Q: What does r2SCAN give for Mo12CrSi23 (molybdenum chromium silicide) in P1?
A: The net magnetic moment μ is 0.1 μB/atom.

Task: estimate the r2SCAN result for intermetallic CaCu2Ga3 in P6/mmm.
Answer: density ρ 6.30 g/cc, formation energy ΔE_cp relative to the most competing phases 18 meV per atom, E_coh per atom 3.41 eV/atom and DOS at the Fermi level 0.24 per eV per atom

Task: estimate the r2SCAN result for La2Pd2Ga in Immm.
Answer: density ρ 8.11 g/cc, formation energy ΔE_cp relative to the most competing phases 25 meV per atom, E_coh per atom 4.63 eV/atom and DOS at the Fermi level 0.67 per eV per atom

Q: What does r2SCAN give for intermetallic GdMg3Ni8 in R3m?
A: The volume per atom is 13 Å3/atom.

Task: estimate the r2SCAN result for ThMo2Si2C in P4/mmm.
Answer: density ρ 8.51 g/cc, formation energy ΔE_cp relative to the most competing phases -49 meV per atom, E_coh per atom 6.24 eV/atom and DOS at the Fermi level 0.41 per eV per atom

Task: estimate the r2SCAN result for BeZnGe2As4 in I-42m.
Answer: density ρ 5.12 g/cc, formation energy ΔE_cp relative to the most competing phases 15 meV per atom and E_coh per atom 3.29 eV/atom

Experiment gives CaMg2Bi2 (P-3m1) a density of 5.8 g/cm³ (Al2CaSi2 type, direct density measurement).
Task: estimate the r2SCAN result for intermetallic CaMg2Bi2 in P-3m1.
Answer: density ρ 5.59 g/cc, formation energy ΔE_cp relative to the most competing phases -92 meV per atom and E_coh per atom 2.72 eV/atom

Task: estimate the an optimally tuned hybrid (PBE-based) result for SbSe2 in C2/m.
Answer: tuned short-range exact-exchange mixing parameter 23.1 % and mean-square spread of the Wannier orbital chosen for optimal tuning 3.77 Å²